Computed values

C₁₆H₁₀HgN₄O₂ (space group No. 2) | r²SCAN+rVV10 | field gradient Vzz (Hg): -80.1 ×10²¹ V/m² | field gradient's asymmetry (Hg): 0.26 | quadrupole coupling size (Hg): 750 MHz | highest NQR line (Hg): 379 MHz
Ir₂CrHf (space group No. 123) | r²SCAN | field gradient Vzz (Hf): -7.85 ×10²¹ V/m² | quadrupole coupling size (Hf): 639 MHz | highest NQR line (Hf): 137 MHz
IrPbBa₂O₆ (space group No. 12) | r²SCAN | field gradient Vzz (Ir): 1.99 ×10²¹ V/m² | field gradient's asymmetry (Ir): 0.62 | quadrupole coupling size (Ir): 39.2 MHz | highest NQR line (Ir): 20.8 MHz
Hg₃NaK₄F₁₂ (space group No. 229) | r²SCAN | field gradient Vzz (Hg): -9.95 ×10²¹ V/m²
InIrGd₄ (space group No. 216) | r²SCAN | field gradient Vzz (Ir): 27.7 ×10²¹ V/m² | field gradient's asymmetry (Ir): 0.27 | quadrupole coupling size (Ir): 547 MHz | highest NQR line (Ir): 277 MHz
GaPtRhHf (space group No. 119) | r²SCAN | field gradient Vzz (Pt): -3.13 ×10²¹ V/m² | field gradient's asymmetry (Pt): 0.00
AuCs (space group No. 63) | r²SCAN | field gradient Vzz (Au): 18.8 ×10²¹ V/m² | field gradient's asymmetry (Au): 0.65
Zn₂Ir₂CoFeTa₂ (space group No. 115) | r²SCAN | field gradient Vzz (Ta): -2.14 ×10²¹ V/m² | quadrupole coupling size (Ta): 164 MHz | highest NQR line (Ta): 32.4 MHz
Nd2MgIrO6 (space group P21/c) | r²SCAN | field gradient Vzz (Ir): -29.1 ×10²¹ V/m² | field gradient's asymmetry (Ir): 0.18
ScPd2Au (space group P4/mmm) | r²SCAN | field gradient Vzz (Au): -12.3 ×10²¹ V/m² | field gradient's asymmetry (Au): 0.00 | quadrupole coupling size (Au): 162 MHz | highest NQR line (Au): 81.1 MHz
Zn₃AuMg (space group No. 11) | r²SCAN | field gradient Vzz (Au): -18.5 ×10²¹ V/m² | field gradient's asymmetry (Au): 0.25
AuIr₄Y₅ (space group No. 123) | r²SCAN | field gradient Vzz (Au): 5.40 ×10²¹ V/m² | field gradient's asymmetry (Au): 0.00 | quadrupole coupling size (Au): 71.4 MHz | highest NQR line (Au): 35.7 MHz